DFT results

1. ordered In0.125Al0.875N [Cm]: DFT-r2SCAN density 3.92 g/cm³, energy above competing phases 46 meV/atom, cohesive energy 5.51 eV/atom
2. sodium germanate [Cmc2_1]: derived from HSE06, and from the study of self-trapping (r²SCAN, with the carrier's self-interaction removed), with any spin-orbit correction computed band gap, with any spin-orbit shift, less the depth of the self-trapped hole's level 2.94 eV
3. Rh3Bi2S2 [C2/m], (001) surface: the study of adsorption in BEEF-vdW (on RPBE's structures) spread of the adsorption energy of H over BEEF-vdW's ensemble 0.12 eV, spread of the adsorption energy of S over BEEF-vdW's ensemble 0.25 eV, spread of the adsorption energy of H less that of S over BEEF-vdW's ensemble 0.24 eV
4. AlB6Nb2 [P6/mmm]: DFT-r2SCAN elongation of the equilibrium shape 1, flatness of the equilibrium shape 1.73, mean surface energy of the equilibrium shape 1.951 J/m², formation energy of a 5 nm particle -0.366 eV per atom, sphericity of the equilibrium shape 0.89
5. AlB2-type TaB2 [P6/mmm]: r²SCAN+rVV10 magnetic moment 0.0 μB per atom
6. manganese metasilicate [C2/c]: r²SCAN+U elongation of the equilibrium shape 1.256, flatness of the equilibrium shape 1.21, share of the equilibrium shape on its main form of face 52 %, mean surface energy of the equilibrium shape 0.97 J/m², formation energy of a 5 nm particle -2.610 eV per atom, sphericity of the equilibrium shape 0.88
7. NiO6Pt3 [Cmmm]: r²SCAN+U density 11.01 g/cm³, energy above competing phases -21 meV/atom
8. ScZr2N2 [Immm], (103) surface: RPBE adsorption energy of H by RPBE -0.713 eV
9. HNTi4 [I4_1md]: DFT-r2SCAN computed band gap 0.0 eV
10. O4Pb3Sr [P-62c], (30-31) surface: DFT-r2SCAN (remark: perhaps lowered by a distortion) surface energy 0.4 J/m²
11. Fe13Ge2 [P-1], (012) surface: DFT-r2SCAN surface energy 2.2 J/m²
12. AlC2V5 [Immm]: DFT-r2SCAN formation energy -0.4 eV per atom
13. PbSe2 [I4/mcm]: DFT-r2SCAN volume 27 Å³ per atom
14. NdCoSi2 [Cmcm], (001) surface, no spin: DFT-r2SCAN surface energy 1.5 J/m²
15. SiVZr [P4/nmm]: DFT-r2SCAN computed band gap 0.0 eV
16. NbRhSn [F-43m]: DFT-r2SCAN electronic permittivity by r2SCAN 21.70
17. BaSrCaWO6 [I-4]: DFT-HSE06 magnetic moment 0.0 μB per atom
18. calcium carbonate [P321]: DFT-r2SCAN magnetic moment 0.0 μB per atom
19. InNaTe2 [Ibam]: DFT-HSE06 computed band gap 1.6 eV
20. Al4Fe5Si [P4/mmm], (103) surface: DFT-r2SCAN surface energy 1.9 J/m²
21. HfNbSn [I4/mmm], (001) surface: DFT-r2SCAN adsorption energy of whole H2O in r2SCAN -0.86 eV
22. BMnSi [P2_1/m]: DFT-r2SCAN density 5.29 g/cm³, energy above competing phases 93 meV/atom, cohesive energy 4.92 eV/atom, states at Fermi level 0.10 per eV per atom
23. Ho2NiSi3 [Fmmm]: DFT-r2SCAN shear modulus 81 GPa, Young's modulus 198 GPa
24. SSc3Se2 [Immm]: r²SCAN+rVV10 density 4.66 g/cm³, energy above competing phases 48 meV/atom, cohesive energy 5.46 eV/atom, states at Fermi level 0.50 per eV per atom
25. Nb2O8Sr3 [R-3m], (10-11) surface: DFT-r2SCAN ionization energy 5.2 eV
26. Ni7CoTa16O48 [C2/m]: r²SCAN+U magnetic moment 0.0 μB per atom
27. CeNi2Ga [Pnma]: r²SCAN+rVV10 volume 16 Å³ per atom
28. BeCdSi2P4 [I-4]: r²SCAN+rVV10 formation energy -0.3 eV per atom
29. A15 SnTa3, (310) surface: r²SCAN+rVV10 work function 4.2 eV
30. Cr7O48Sb8Sr16Ti [I4/m]: r²SCAN+U (remark: the magnetic order is undecided) magnetic moment 0.3 μB per atom
31. rock-salt CaO [Fm-3m]: r²SCAN+rVV10, without spin-orbit coupling, averaged at 300 K, over all directions mean hole mass 1.39 mₑ
32. BiS2Y4 [Cmcm]: DFT-r2SCAN shear modulus 39 GPa, Young's modulus 101 GPa